Computed values

According to HSE06, monoclinic CrPt₃S₈ in C2/m has a maximum atom-resolved spin moment of 2.953 μB.
According to r2SCAN, tetragonal AgGeSeF in P4/nmm has an atomic volume of 17.6 Å³/atom.
At the HSE06 level, tetragonal Hf₄MoN₄ in I4/m shows a computed Eg of 0.00 eV.
At the PBEsol level, cubic Ru₃GaC in Pm-3m (at the lattice parameters of Co₃GaC) shows a ν_VRH of 0.324, a longitudinal sound speed in the polycrystalline material of 9.193 km s⁻¹, an aggregate shear-wave velocity VS of 4.693 km s⁻¹ and a ΘD (elastic) of 726.2 K.
At the MS1 level, tetragonal Co₄CuAl₃ in P4mm shows a magnetic moment per atom of 0.68 μB/atom.
According to LDA, tetragonal Mn₄Fe₂PtNi₃ in P4mm has a magnetic moment per atom of 1.30 μB/atom.
At the rev-vdW-DF2 level, Mg3RuPd2InGa2 in Amm2 shows a computed Eg of 0.00 eV.
At the SCAN level, hexagonal SiSn in P6₃mc (remark: doubtful: it includes the strain energy of another functional's geometry) shows an energy difference ΔE with respect to the P3m1 phase of 18.29 meV atom⁻¹.
According to PBEsol, cubic NaPbRhH₆ in F-43m has an atomic volume of 10.9 Å³/atom.
At the r2SCAN level, monoclinic Cd₃Mg₃SSe₅ in Cm shows an atomic volume of 26.9 Å³/atom.
According to PET-OMat-S (machine-learned potential), rhombohedral Rb₃VSeTe₃ in R3m has an incompressibility of 12 GPa.
At the r2SCAN level, Ti6Al2P in P-62m shows an atomic volume of 16.2 Å³/atom.
According to PET-OMat-S (machine-learned potential), cubic PuCd₃ in Pm-3m (remark: not the ground state) has an atomic volume of 25.9 Å³/atom.
According to r²SCAN+D3(BJ), trigonal SnSeTe in P-3m1 has a theoretical density of 6.509 g/cm3, a mean NN distance of 2.922 angstrom, a cell length a of 3.968 angstrom, a lattice constant c of 24.34 angstrom and an average distance from the Sn site to its 6 nearest neighbors of 2.938 angstrom.
According to r2SCAN, Mg4HgO5 in C2/m has a formation energy per atom of -2.38 eV atom⁻¹.
According to GAM, double perovskite Cs2CuBiCl6 in Fm-3m has a formation energy per atom of -1.37 eV atom⁻¹.
At the r²SCAN+rVV10 level, V2S3Se in P3m1 shows a density of states within about 0.2 eV of the Fermi energy of 0.227 states/eV per atom, a spin polarization around the Fermi energy of -62.39 % and a maximum atom-resolved spin moment of 1.005 μB.
At the HSE06 level, hexagonal Hf₂ZrV₃N₆ in P-62m shows a density of states within about 0.4 eV of the Fermi energy of 0.380 states/eV per atom.
According to r²SCAN+SOC, rhombohedral CuSnBi in R-3m (pressure: 3 GPa) has an atomic volume of 23.5 Å³/atom.
At the r2SCAN level, V3NbCo2 in P4/mmm shows a magnetic moment per atom of 0.59 μB/atom.
At the HSE06 level, Ti3Ir in Immm (remark: without LO-TO splitting) shows a highest optical phonon frequency at Γ of 303 cm-1.
At the BEEF-vdW level, orthorhombic B₂AsSb in Aem2 (remark: doubtful: it includes the strain energy of another functional's geometry) shows a formation energy per atom of 0.23 eV atom⁻¹.
According to HSE06, orthorhombic Al₄As₃Sb in I2₁2₁2₁ has a formation energy per atom of -0.53 eV atom⁻¹.
At the r2SCAN level, rhombohedral Nb₅C₄N in R-3m shows an atomic volume of 11.2 Å³/atom.